{"formula": "GeSi7C7Sn", "sg": "Cm", "case": "neutral Ge-on-Si antisite (site 5 of 7), 48-atom cell, from the pure elements", "xc": "LAK", "remark": "doubtful: it includes the strain energy of another functional's geometry", "formation energy E_f [eV]": 1.1}
{"formula": "MnTe2S6", "sg": "C2/m", "case": "neutral Te vacancy, 27-atom supercell, elemental reference states", "xc": "r2SCAN+rVV10", "formation energy E_f [eV]": 2.1}
{"formula": "ordered Si0.5Ge0.5", "sg": "C2", "case": "neutral Si vacancy (site 1 of 3), 30-atom host supercell, Ge-rich regime", "xc": "PET-OMat-S (machine-learned potential)", "formation energy E_f [eV]": 2.9}
{"formula": "TaSn2SSe5", "sg": "Cm", "case": "neutral Se vacancy (site 3 of 5), 27-atom cell, from the pure elements", "xc": "rVV10", "formation energy E_f [eV]": 0.9}
{"formula": "Ir-Cu-In compound IrCuIn4", "sg": "Fmmm", "case": "neutral Ir vacancy, 24-atom supercell, elemental reference states", "xc": "MACE-MPA-0 (machine-learned potential)", "formation energy E_f [eV]": 1.0}
{"formula": "Al2C", "sg": "P63/mmc", "case": "neutral C vacancy, 54-atom cell, C-rich", "xc": "DFT-PBEsol", "formation energy E_f [eV]": 1.8}
{"formula": "zirconium boride Zr3B4", "sg": "Immm", "case": "neutral interstitial C, 35-atom host supercell, B-rich regime", "xc": "PET-OMAD-S (machine-learned potential)", "formation energy E_f [eV]": 0.1}
{"formula": "scandium gallium silicide Sc5Ga2Si", "sg": "Fmmm", "case": "neutral Ga on the Si site, 32-atom supercell, elemental reference states", "xc": "DFT-PBEsol", "remark": "doubtful: it relaxed to a cell whose proportions differ from the given one's by over 8%", "formation energy E_f [eV]": 0.5}